DFT results

| Formula | Symmetry | System | Functional | Remark | Result |
|---|---|---|---|---|---|
| Rh3Li | Imm2 | (010) slab | the study of adsorption in HSE06+D4 (starting from r2SCAN's structures) | - | adsorption energy of H by HSE06+D4 -1.23 eV |
| Al3AsTe3 | Cm | (010) slab | the study of adsorption in HSE06+D4 (starting from r2SCAN+rVV10's structures) | at this coverage | adsorption energy of H by HSE06+D4 0.62 eV |
| Co3Li2B2 | Pbam | (110) slab | the study of adsorption in HSE06+D4 (starting from r2SCAN's structures) | - | adsorption energy of H by HSE06+D4 -1.05 eV |
| Mg4Zr | I4/mmm | (001) surface | the study of adsorption in HSE06+D4 (starting from r2SCAN's structures) | - | adsorption energy of H by HSE06+D4 0.08 eV; adsorption energy of S by HSE06+D4 -2.61 eV; adsorption energy of H less that of S by HSE06+D4 2.68 eV |
| Pd5Ge | C2/m | (023) slab | the study of adsorption in HSE06+D4 (starting from r2SCAN's structures) | - | adsorption energy of H by HSE06+D4 -0.83 eV; adsorption energy of S by HSE06+D4 -1.76 eV; adsorption energy of H less that of S by HSE06+D4 0.93 eV |
| Bi6TeO12 | R-3 | (11-20) slab | the study of adsorption in HSE06+D4 (starting from r2SCAN's structures) | - | adsorption energy of H by HSE06+D4 0.273 eV |
| ZrRh3B | Pm-3m | (100) surface | the study of adsorption in HSE06+D4 (starting from r2SCAN's structures) | - | adsorption energy of H by HSE06+D4 -0.70 eV |
| CuZrGe | Pnma | (210) slab | the study of adsorption in HSE06+D4 (starting from r2SCAN's structures) | - | adsorption energy of H by HSE06+D4 -0.78 eV; adsorption energy of OH by HSE06+D4 -1.46 eV; adsorption energy of H less that of OH by HSE06+D4 0.68 eV |
| Ti3CO | C2/c | (110) slab | the study of adsorption in HSE06+D4 (starting from r2SCAN's structures) | - | adsorption energy of H by HSE06+D4 -1.59 eV |
| SrCsAsTe3 | P21/c | (100) slab | the study of adsorption in HSE06+D4 (starting from r2SCAN+rVV10's structures) | at this coverage | adsorption energy of H by HSE06+D4 0.89 eV |
| HgNa2O2 | I4/mmm | (110) slab | the study of adsorption in HSE06+D4 (starting from r2SCAN's structures) | - | adsorption energy of H by HSE06+D4 -0.05 eV |
| NbBa2O4 | I4/mmm | (001) slab | the study of adsorption in HSE06+D4 (starting from r2SCAN's structures) | - | adsorption energy of H by HSE06+D4 -0.57 eV |
| NbO | Pm-3m | (100) slab | the study of adsorption in HSE06+D4 (starting from r2SCAN's structures) | - | adsorption energy of H by HSE06+D4 -0.81 eV |
| ScSbS3 | Pnma | (001) slab, slab: large | the study of adsorption in HSE06+D4 (starting from r2SCAN+rVV10's structures) | - | adsorption energy of H by HSE06+D4 1.06 eV |
| Zr6ScN8 | Fm-3m | (100) slab | the study of adsorption in HSE06+D4 (starting from r2SCAN's structures) | - | adsorption energy of H by HSE06+D4 -0.89 eV |
| La2Ni4GeSb3 | P-4m2 | (112) surface | the study of adsorption in HSE06+D4 (starting from r2SCAN's structures) | - | adsorption energy of H by HSE06+D4 -0.43 eV; adsorption energy of CO by HSE06+D4 -1.86 eV; adsorption energy of H less that of CO by HSE06+D4 1.42 eV |
| Mo7Ti | P4/mmm | (001) slab | the study of adsorption in HSE06+D4 (starting from r2SCAN's structures) | on one of two sides that nearly tie | adsorption energy of H by HSE06+D4 -1.117 eV |
| Nb5TiC4 | C2/m | (11-2) slab | the study of adsorption in HSE06+D4 (starting from r2SCAN's structures) | - | adsorption energy of H by HSE06+D4 -1.28 eV; adsorption energy of N by HSE06+D4 -4.47 eV; adsorption energy of H less that of N by HSE06+D4 3.186 eV |
| Cu2CdSnSeS3 | Cm | (010) surface | the study of adsorption in HSE06+D4 (starting from r2SCAN+rVV10's structures) | - | adsorption energy of H by HSE06+D4 0.51 eV |
| SnRh2Ho | I4/mmm | (112) slab | the study of adsorption in HSE06+D4 (starting from r2SCAN's structures) | - | adsorption energy of H by HSE06+D4 -0.76 eV; adsorption energy of S by HSE06+D4 -2.17 eV; adsorption energy of H less that of S by HSE06+D4 1.40 eV |
| Mo2SeS3 | P3m1 | (11-20) surface | the study of adsorption in HSE06+D4 (starting from r2SCAN+rVV10's structures) | - | adsorption energy of H by HSE06+D4 -0.87 eV |
| Ag2MgGeSe4 | I-4 | (100) surface, slab: large | the study of adsorption in HSE06+D4 (starting from r2SCAN+rVV10's structures) | at this coverage | adsorption energy of H by HSE06+D4 0.69 eV |
| Sm4PdCu3 | Pmm2 | (001) surface | the study of adsorption in HSE06+D4 (starting from r2SCAN's structures) | - | adsorption energy of H by HSE06+D4 -0.69 eV; adsorption energy of CO by HSE06+D4 -1.76 eV; adsorption energy of H less that of CO by HSE06+D4 1.08 eV |
| Ag3Au3In | P63/m | (0001) surface | the study of adsorption in HSE06+D4 (starting from r2SCAN's structures) | - | adsorption energy of H by HSE06+D4 0.06 eV; adsorption energy of Cl by HSE06+D4 -0.68 eV; adsorption energy of H less that of Cl by HSE06+D4 0.74 eV |
| ZrHf2C2 | R-3m | (0001) slab | the study of adsorption in HSE06+D4 (starting from r2SCAN's structures) | - | adsorption energy of H by HSE06+D4 -1.68 eV |
| D022 Al3Ti | - | (112) slab | the study of adsorption in HSE06+D4 (starting from r2SCAN's structures) | - | adsorption energy of H by HSE06+D4 -0.73 eV |
| cubic perovskite BaNbO3 | Pm-3m | (100) surface | the study of adsorption in HSE06+D4 (starting from r2SCAN's structures) | - | adsorption energy of H by HSE06+D4 -0.21 eV |
| Mn5V3Ti4 | Amm2 | (011) slab | the study of adsorption in HSE06+D4 (starting from r2SCAN's structures) | on one of two sides that nearly tie | adsorption energy of H by HSE06+D4 -1.08 eV; adsorption energy of OH by HSE06+D4 -2.16 eV; adsorption energy of H less that of OH by HSE06+D4 1.08 eV |
| CuSbTe | C2/m | (100) surface | the study of adsorption in HSE06+D4 (starting from r2SCAN+rVV10's structures) | - | adsorption energy of H by HSE06+D4 0.63 eV; adsorption energy of Cl by HSE06+D4 -0.27 eV; adsorption energy of H less that of Cl by HSE06+D4 0.91 eV |
| BeMgTe2 | I-42d | (102) slab | the study of adsorption in HSE06+D4 (starting from r2SCAN+rVV10's structures) | - | adsorption energy of H by HSE06+D4 1.13 eV |
| Be3Ni5 | P4/mmm | (104) slab | the study of adsorption in HSE06+D4 (starting from r2SCAN's structures) | - | adsorption energy of H by HSE06+D4 -0.94 eV |
| FeSi-type RuSi | P213 | (100) slab | the study of adsorption in HSE06+D4 (starting from r2SCAN's structures) | - | adsorption energy of H by HSE06+D4 -0.54 eV |